Calculated properties

Compound; System; Functional; Remark; Isotropic ⁶⁹Ga hyperfine coupling a [MHz]; Axial ⁶⁹Ga hyperfine coupling b (A∥ = a + 2b) [MHz]
GaN; manganese at the gallium position neighboring phosphorus at the nitrogen position, charge 0, spin 2, about C3v symmetry, nucleus: Ga with 3 N at 1.93 to 1.94 Å and 1 P at 2.24 Å, 3.74 Å from the atom with the most spin, mean of 3 alike; DD-PBE0 on HSE06 geometries; the isotropic part lacks core polarization; 12.7; 1.23